CClN in Imm2, no. 44; rVV10; frequency of the lowest Γ-point optical mode (negative values denote imaginary frequencies): 101.3 cm-1